With r²SCAN+SOC, we obtain for electrons in Sr2SnO4 in Cmce a thermopower S with 1e+18 carriers/cm³ at 900 K of -521 μV/K, a thermopower S with 1e+19 carriers/cm³ at 900 K of -325 μV/K and a thermopower S with 1e+20 carriers/cm³ at 900 K of -146 μV/K.
Calculations on conduction-band electrons in tetragonal BiAg5F8 in No. 119 with HSE06+SOC yield a thermopower S with 1e+18 carriers/cm³ at 900 K of -704 μV/K, a thermopower S with 1e+19 carriers/cm³ at 900 K of -506 μV/K, a thermopower S with 1e+20 carriers/cm³ at 900 K of -309 μV/K and a thermopower S with 1e+21 carriers/cm³ at 900 K of -123 μV/K.
Calculations on holes in Rb3AlO3 in C2/m with HSE06+SOC (remark: The holes are so heavy that they may hop rather than move in bands, which the calculation assumes) yield a thermopower S with 1e+18 carriers/cm³ at 900 K of 848 μV/K, a thermopower S with 1e+19 carriers/cm³ at 900 K of 649 μV/K, a thermopower S with 1e+20 carriers/cm³ at 900 K of 451 μV/K and a thermopower S with 1e+21 carriers/cm³ at 900 K of 254 μV/K.
Calculations on conduction-band electrons in monoclinic Sr2GeF8 in No. 12 with r²SCAN+SOC yield a thermopower S with 1e+18 carriers/cm³ at 900 K of -590 μV/K, a thermopower S with 1e+19 carriers/cm³ at 900 K of -392 μV/K, a thermopower S with 1e+20 carriers/cm³ at 900 K of -203 μV/K and a thermopower S with 1e+21 carriers/cm³ at 900 K of -65 μV/K.